First-principles data

Task: estimate the transition-state theory on ωB97M-V//r²SCAN+rVV10 result for MoO2Cl2 adsorbed on OH-terminated amorphous HfO2 (6.7 OH nm⁻²) (1.19 nm² supercell) (remark: not checked against measurements; one patch of a glass that a learned potential made).
Answer: Arrhenius activation energy of molecular desorption at 250 °C 1.76 eV, log10 of the molecular desorption rate constant in s⁻¹ at 150 °C -2.7, log10 of the molecular desorption rate constant in s⁻¹ at 250 °C 1.4, log10 of the molecular desorption rate constant in s⁻¹ at 350 °C 4.1 and log10 of the molecular desorption rate constant in s⁻¹ at 450 °C 6.0